With SevenNet-l3i5 (machine-learned potential), we obtain for TaMoC2 (11-20) (space group P-6m2) (film thickness 8.8 Å) a specific surface energy of 2.83 J/m^2.
With SevenNet-0 (machine-learned potential), we obtain for NiPt5GeSi5 (space group Pm) a ΔEf of -0.52 eV/atom.
Calculations on rocksalt protactinium nitride with DFT-PBEsol yield an electronic DOS in a window of about ±0.4 eV centered on the Fermi energy of 0.845 states/eV per atom.
With PBE+D3(BJ), we obtain for InAlPSb (11-20) (space group R3m) (film thickness 10.8 Å) an E_vac − E_VBM of 4.99 eV.
With DFT-PBEsol, we obtain for ordered Zr0.5Ti0.5N (1 1 0) (space group P4/mmm) (film thickness 8.8 Å) a work function of 2.42 eV.
With DFT-PBE, we obtain for TaWSi4 (1 0 0) (space group C2/m) (film thickness 4.0 Å) a work function of 4.52 eV.
Calculations on the (001) surface of W4GaS8 (space group F-43m) (14.7 Å film) with DFT-PBE yield an electronic DOS in a window of about ±0.2 eV centered on the Fermi energy of 0.479 states/eV per atom.
Calculations on ordered In0.5Ga0.5N (1 0 0) (space group Pmn21) (film thickness 8.5 Å) with HSE06@PBE yield an E_vac − E_VBM of 6.24 eV.
With DFT-PBE, we obtain for the (110) surface of TaNbWC3 (space group I4mm) (6.6 Å film) a work function of 3.79 eV.
With rev-vdW-DF2, we obtain for RuGe (1 1 0) (space group Pm-3m) (film thickness 12.7 Å) (remark: doubtful: it includes the strain energy of another functional's geometry) a specific surface energy of 1.35 J/m^2.
Calculations on the neutral Ti vacancy in ZrTi2N3 (space group P-3m1) (24-atom supercell, elemental reference states) with DFT-PBEsol yield an energy of formation of 4.13 eV.
With DFT (LDA), we obtain for Fe substituting for Zn in Li2ZnSnSe4 (space group I-4) (substituted fraction x = 1/4) (remark: doubtful: it includes the strain energy of another functional's geometry) a substitutional energy of 1.51 eV.
Calculations on neutral Nb on the W site in NbWSSe3 (space group P3m1) (supercell of 24 atoms) with rev-vdW-DF2 (remark: doubtful) yield an electronic DOS in a window of about ±0.4 eV centered on the Fermi energy of 0.542 states/eV per atom.
With DFT-PBE, we obtain for W3GeSi5 (space group Fmm2) a ΔEf of -0.25 eV/atom.
With DFT-PBEsol, we obtain for the (110) surface of OsRuAl4 (space group C2/m) (8.8 Å film) a specific surface energy of 2.55 J/m^2.
With mBJ, we obtain for Ca5ZnO6 (space group P2/m) a theoretical band gap of 5.40 eV.
With MACE-MPA-0 (machine-learned potential), we obtain for In substituting for Al in GaAlPAs (space group R3m) (substituted fraction x = 1/7) a substitutional energy of 0.87 eV.
Calculations on Mg2SiGeO6 (space group R3) with PW91 yield a reciprocal of the direction-averaged inverse hole effective mass of 2.237 m0.
With GFN1-xTB (tight binding), we obtain for a neutral O interstitial in NbW2MoSe8 (space group Pmm2) (supercell of 24 atoms) an electronic DOS in a window of about ±0.4 eV centered on the Fermi energy of 0.115 states/eV per atom.
With DFT (LDA), we obtain for In5AlN4AsP (space group Cm) a theoretical band gap of 0.00 eV.
Calculations on the (010) surface of InSn (space group C2/m) (4.9 Å film) with optB88-vdW (remark: doubtful: the k-mesh, or the interpolation on it, may be too coarse) yield an electronic DOS in a window of about ±0.2 eV centered on the Fermi energy of 0.527 states/eV per atom.
Calculations on MnP-type zirconium monotelluride (0 0 1) (film thickness 7.0 Å) with DFT-PBE yield a mean nearest-neighbor separation of 2.897 Å, a slab thickness between the outermost nuclei of 5.875 Å and a shortest interatomic distance d_min of 2.877 Å.
With PBE0@PBE, we obtain for beta-yttrium disilicate (1 1 0) (space group C2/m) (film thickness 16.3 Å) a theoretical Eg^dir of 6.662 eV.
With DFT-r2SCAN, we obtain for Al substituting for Si in WSiC2 (space group P63mc) (substituted fraction x = 1/8) a lattice parameter a of 3.124 Å, a cell parameter along the c axis of 11.15 Å, an average distance from the impurity site to the 4 nearest atoms of 2.025 Å and a relative variation of the volume per atom of 1.016 %.